Simulation summary

C3 Nb1 W1 Zr1 (P3m1, #156) | WC | DOS within ~0.2 eV of E_F 0.359 states/eV per atom
C2 Ge5 Si8 Sn1 (Fmm2, #42) | r2SCAN meta-GGA | lattice parameter along the a axis 7.461 angstrom | lattice parameter b 7.491 angstrom | lattice constant c 21.45 angstrom | ρ_calc 4.047 g/cm^3 | mean nearest-neighbour distance 2.266 angstrom | shortest Ge–X distance (X in the first shell) 2.341 angstrom
Pt1 S6 Sn1 Ti1 (Cm, #8) | mBEEF (remark: doubtful: it includes the strain energy of another functional's geometry) | formation energy from the elements -0.70 eV per atom
Ir1 S2 (R-3m, #166) | DFT-LDA | computed energy gap 0.00 eV [experiment: Ir1 S2 (Pnma): optical gap 0.9 eV (298 K)]